We ran r²SCAN on substitutional niobium on the zirconium site in ZrN (zirconium mononitride) (Fm-3m, #225) (remark: not checked against measurements) and found that its heat of solution of niobium (references: bulk Nb and bulk Zr) is 1.61 eV. We ran HSE on a complex of an oxygen self-interstitial and substitutional zirconium on the lanthanum site in A-lanthana (charge 0, spin 1/2, about Cs symmetry, nucleus: Zr with 5 O at 2.01 to 2.13 Å, part of the defect, 3.33 Å from the atom with the most spin) (remark: this charge is never the stable one; the isotropic part is numerically unsure by about 3 MHz; the isotropic part lacks core polarization) and found that its zirconium-91 principal hyperfine coupling (smallest in magnitude) is -1.19 MHz, its intermediate-magnitude principal value of the ⁹¹Zr hyperfine tensor is 5.49 MHz and its A(⁹¹Zr) principal value (largest in magnitude) is 5.59 MHz. We ran PBE0-D3(BJ)/SMD//B3LYP-D4 with no outer waters on the aqueous conversion of [Hf(C2H3O2)2(OH)3(H2O)]⁻ (pentagonal bipyramidal, singlet, ligand bound by 3 carboxyl O) to [Hf(C2H3O2)2(OH)3(H2O)]⁻ (octahedral, singlet, ligand bound by 2 carboxyl O) (ligand, in any protonation state: acetate) (remark: not checked against measurements) and found that its ΔG⦵ at 25 °C is -12.8 kJ mol⁻¹. We ran RPBE//rev-vdW-DF2 on Si<sub>2</sub>Cl<sub>6</sub>* scission to SiCl<sub>2</sub>SiCl<sub>3</sub>* + Cl* on Si-terminated PtSi (011) (axis convention b < a < c) precovered by 17.7 Pt nm⁻² (supercell area of 1.58 nm²) (remark: the reactant is unbound in this method, so this means little) and found that its activation barrier relative to the adsorbed reactant is 0.35 eV. When interstitial F near the a-Al<sub>2</sub>O<sub>3</sub>/a-InGaZn<sub>4</sub>O<sub>7</sub> interface (a-InGaZn<sub>4</sub>O<sub>7</sub>, distance to interface 1 = 7.0 Å, q = +1: bonds to 1 In + 1 Zn, q = -1: bonds to 1 In + 1 Zn) is calculated with r²SCAN (remark: one site in one model; shallow levels aren't counted; a charge that is stable in HSE06 wasn't tried in r2SCAN), the thermodynamically stable charge state for all Fermi levels in the gap of amorphous InGaZn<sub>4</sub>O<sub>7</sub> is -1 e. We ran r2SCAN with semicore states on an O atom (bonded to 2 Ga and 1 Zn at 1.82 to 1.95 Å) in amorphous In-Ga-Zn oxide (In:Ga:Zn = 1:3:2) (defect-free, quenched sample 8) (remark: such values missed their lab check; a learned potential made the glass) and found that its NQCC C_Q for ¹⁷O is 4.56 MHz. We ran PBEsol ΔSCF on r2SCAN+rVV10 geometries on a C atom (bonded to 3 H and C; 1.6 Å above the adsorbate-free surface's top heavy atom) of intact adsorbed Hf(NEt2)4 on hydroxylated monoclinic HfO2(-111), with 2.3 terminal OH and 2.3 bridging OH per nm² (coverage 0.57 per nm²) (remark: its lab check passed, but had no case like this; at best metastable, as a reacted form is lower) and found that its C 1s BE (vs. E<sub>vac</sub> of the adsorbate-free surface, one-point calibration to experiment) is 289.70 eV. When a Ti atom (bonded to 5 N at 2.05 to 2.12 Å; 2.3 Å from the defect's centre; in the electrode's outer plane) at an O vacancy (2.2 Å into the monoclinic HfO2(010) from the electrode's outer plane) in a stack of metal-insulator-metal stack of monoclinic (010) HfO<sub>2</sub> with (001) TiN electrodes is calculated with r²SCAN (remark: one small model of the interface; the stack has a lower, rebuilt form), the ground-state Bader charge of Ti is 1.77 e. We ran rev-vdW-DF2 on *MoO<sub>2</sub>F<sub>2</sub> → *MoO<sub>2</sub>F + *F on Mo(110) predosed with fluorine to 10.7 atoms nm⁻² (supercell area of 1.12 nm²) (remark: the layer has a lower arrangement that the search missed; the saddle has no imaginary mode on a rigid slab; the layer rearranges into a higher form than its reference, and a lower one may exist; an earlier saddle may be higher) and found that its molybdenum-fluorine distance in the activated complex (bond being broken) is 2.93 angstrom, its net QTAIM charge on the adsorbate in the transition state is -1.93 e and its ZPVE correction to the forward barrier height is -0.01 eV. When NiAl (nickel monoaluminide) (Pm-3m, #221) (under (001)[100] shear, all other stress components relaxed) is calculated with r²SCAN (remark: past the first instability in r2SCAN), the ρv² of the slowest elastic wave under 19.2% shear strain is 4.6 GPa. We ran rev-vdW-DF2 on substitutional Nb on a top-layer Ti site of the Si/Ti-terminated C54 TiSi<sub>2</sub>(131) surface (indices refer to a cell with a < b < c) (remark: this method missed its lab check on pure metals) and found that its E<sub>sub</sub> (Nb replacing Ti, solid Nb and Ti as references) is 0.46 eV and its impurity segregation energy, E(this site) − E(same site type 4.6 Å deep) is 0.44 eV. We ran HSE06 on r2SCAN geometries on an In atom (bonded to 5 O; 3.16 Å from the defect) at interstitial H (charge -1; as a hydroxyl; nearest metals Zn at 2.3 Å, Zn at 2.4 Å, Zn at 2.5 Å, In at 2.9 Å and Zn at 2.9 Å) in amorphous phase of In-Ga-Zn-O with 5:1:6 cation stoichiometry (remark: such values missed their lab check, which had only other elements; a learned potential made the glass; it may ionize in a larger cell; metals trap two of the electrons, and in HSE06 such forms are almost never as stable as charge +1; includes a lasting rearrangement of the glass) and found that its C_Q (e²qQ/h) of ¹¹⁵In is 267 MHz. When vanadium (V, which isn't a vacancy) on B's site in BN (F-43m) (charge +1, spin 1/2, about D2d symmetry, nucleus: N with 3 B at 1.55 to 1.57 Å and 1 V at 1.79 Å, 1.79 Å from the atom with the most spin, mean of 4 alike) is calculated with HSE, the ¹⁴N isotropic hyperfine coupling constant is -4.28 MHz, the ¹⁴N anisotropic hyperfine constant b (A∥ = a + 2b) is 1.04 MHz, the ¹⁴N nuclear quadrupole coupling constant is -1.27 MHz, the η is 0.44, the spin-up minus spin-down electron count in the atom's Voronoi cell is -0.001 electrons and the s-orbital spin population in the atom's PAW sphere is -0.002 electrons. We ran PW6B95-D3(BJ)//ωB97X-D3(BJ) on an intermediate of the gas-phase ligand exchange TaH2Br3 + AlH3 → TaH3Br2 + AlH2Br (singlet, with both the old and the new bonds) (remark: not checked against measurements) and found that its relative enthalpy at 298 K (vs. separated reactants) is -136.9 kJ mol⁻¹. When an MFM capacitor at V = 0 (film: Pca21 HfO<sub>2</sub> (111), both electrodes: Ru (0001)) (6 cation planes thick, hcp Ru strained to fit the film, abrupt single-domain model, polarization counted from cubic fluorite, with 1/2 O added and 1/2 H added for each outermost cation at its top interface, polarized away from the top interface) is calculated with PBEsol with a finer k-mesh on r2SCAN+rVV10 geometries (remark: the same calculation in HSE06 missed its lab check), the φ<sub>Bn</sub> at the interface where P points from the electrode into the film is 2.20 eV, the electron barrier Φ<sub>e</sub> at the interface with positive bound polarization charge is 2.03 eV, the hole Schottky barrier height with polarization pointing away from the interface is 2.15 eV and the p-type Schottky barrier with polarisation pointing towards the interface is 2.32 eV. When Pca2₁ ZrO<sub>2</sub> with 12.5% Al on cation sites, compensated by vacancies on 3.12% of O sites ((111) film with ε<sub>xx</sub> = ε<sub>yy</sub> = 0% in the film plane, one Zr<sub>28</sub>Al<sub>4</sub>O<sub>62</sub> SQS supercell, all polar units switched together via the tetragonal phase) is calculated with r2SCAN+rVV10 (remark: not checked against measurements; the polar phase is strongly distorted; the tetragonal structure is distorted; the reversed state isn't stable), the E<sub>b</sub> to reach the tetragonal phase is 9.8 meV per formula unit. When a free-standing (10-10) film of 6 cation layers cut from wurtzite (P63mc) ZnO (2×1 cell, bare, doped with 1 Ca for Zn per 34 Å² cell, dopants in the outermost cation layer) is calculated with r2SCAN+rVV10 (remark: this method missed its lab check), the E<sub>seg</sub> of Ca from mid-film, negative = favorable is -0.499 eV per Ca. We ran DD-r2SCAN on tantalum at an interstitial site in wurtzite gallium(III) nitride (P6<sub>3</sub>mc, #186) (spin state with total moment 1 μB for defect charge +2 and 0 μB for defect charge +1, metastable form of the defect at charge +1) (remark: the same atoms are lower as another defect; a lower electronic state was found; such values missed their lab check) and found that its relaxation energy in charge state +2, from the equilibrium geometry of charge state +1 is 0.62 eV and its relaxation energy in charge state +1, from the equilibrium geometry of charge state +2 is 0.83 eV. We ran collision-limit rate theory on r2SCAN-D4//ωB97X-D3(BJ) on gas-phase ligand exchange between NbHCl<sub>4</sub> and BH<sub>3</sub> to form NbH<sub>2</sub>Cl<sub>3</sub> and BH<sub>2</sub>Cl (remark: not checked against measurements; no saddle was found, and the real rate may be far lower) and found that its upper bound on log10(k<sub>∞</sub>/cm³ molecule⁻¹ s⁻¹) at 100 °C is -13.6, its upper bound on log10(k<sub>∞</sub>/cm³ molecule⁻¹ s⁻¹) at 200 °C is -12.4, its upper bound on log10(k<sub>∞</sub>/cm³ molecule⁻¹ s⁻¹) at 300 °C is -11.6 and its upper bound on log10(k<sub>∞</sub>/cm³ molecule⁻¹ s⁻¹) at 400 °C is -11.0. We ran HSE on substitutional nitrogen on the oxygen site in MgO (magnesia) (Fm-3m, #225) (overall spin moment 1 μB when the defect charge is 0, 0 μB when it is -1) (remark: such values missed their lab check) and found that its relaxation energy in charge state 0, from the equilibrium geometry of charge state -1 is 1.26 eV, its Huang–Rhys S of the final charge state 0 after a vertical transition at the geometry of charge state -1 is 18, its effective phonon energy at charge 0, 0/-1 configuration coordinate is 62 meV, its relaxation energy in charge state -1, from the equilibrium geometry of charge state 0 is 1.31 eV, its Huang–Rhys S of the final charge state -1 after a vertical transition at the geometry of charge state 0 is 18 and its effective phonon energy at charge -1, 0/-1 configuration coordinate is 65 meV. When sphalerite-structure Al<sub>0.67</sub>Sc<sub>0.33</sub>N:(Zn,Si) with 8.33 at.% Zn and 8.33 at.% Si relative to all cations (zero stress, one Al<sub>24</sub>Sc<sub>16</sub>Si<sub>4</sub>Zn<sub>4</sub>N<sub>48</sub> special quasirandom structure (SQS)) is calculated with r²SCAN (remark: not checked against measurements), the a lattice parameter is 4.535 angstrom. We ran r²SCAN on substitutional As on the Ga site near the interface of Al<sub>2</sub>O<sub>3</sub> on In<sub>0.5</sub>Ga<sub>0.5</sub>As(110) (5.0 Å into In<sub>0.5</sub>Ga<sub>0.5</sub>As from interface 2, lower (110) face of In<sub>0.5</sub>Ga<sub>0.5</sub>As against Al<sub>2</sub>O<sub>3</sub>, site bonded to 4 As) (remark: one site in one model; shallow levels aren't counted) and found that its stable charge state q at E<sub>F</sub> = E<sub>V</sub> (In<sub>0.5</sub>Ga<sub>0.5</sub>As) is 1 e and its charge state with the lowest formation energy for E<sub>F</sub> at the CBM of In<sub>0.5</sub>Ga<sub>0.5</sub>As is 0.00 e. We ran r²SCAN on a Ga atom (bonded to 5 O; 3.86 Å from the defect) at an O vacancy with two H 2.2 and 4.7 Å away (charge +2; as one H on metal and a hydroxyl; the missing O was bonded to 2 In, 1 Ga and 1 Zn; the metals nearest to the vacant site are Zn at 2.0 Å, Ga at 2.1 Å, In at 2.5 Å, In at 2.9 Å and Ga at 3.2 Å) in amorphous phase of In-Ga-Zn-O with 1:2:1 cation stoichiometry (remark: such values missed their lab check; a learned potential made the glass) and found that its C_Q(⁷¹Ga) is -12.2 MHz and its quadrupole asymmetry parameter η is 0.41. When substitutional zinc on the aluminum site in wurtzite aluminum nitride (charge +1, spin 1, about Cs symmetry, nucleus: Al with 4 N at 1.87 to 1.90 Å, 1.9 Å from the atom with the most spin, mean of 2 alike) is calculated with PBEsol on HSE06 geometries (remark: the isotropic part lacks core polarization), the ²⁷Al isotropic hyperfine coupling constant is -8.60 MHz and the b(²⁷Al) = (A<sub>∥</sub> − A<sub>iso</sub>)/2 is 0.41 MHz.